{"formula": "dried non-crystalline SiO2 with strained, surface-exposed Si and free OH at an areal density of 1.4 nm⁻²", "case": "N atom (in C3H8N; bonded to 2 C, and to Si of the surface) of reacted Hf(NEtMe)4 (split into C6H16HfN2 (on O and Si) and 2 × C3H8N (on Si)), 0.69 nm⁻² coverage", "xc": "r2SCAN ΔSCF on r2SCAN+rVV10 geometries", "remark": "not checked against measurements; one small patch, and a learned potential made the glass; the surface is metastable, as it has a lower form; other products may be lower", "N 1s BE shift with respect to N attached to 2 C and one Hf in gas-phase tetrakis(ethylmethylamino)hafnium [eV]": 1.06, "N 1s binding energy shift excluding final-state screening, with respect to N bonded to 2 C and Hf in gas-phase TEMAHf [eV]": 1.22, "contribution of final-state effects to the N 1s XPS shift relative to nitrogen bonded to 2 C and Hf in gaseous tetrakis(ethylmethylamido)hafnium [eV]": -0.16}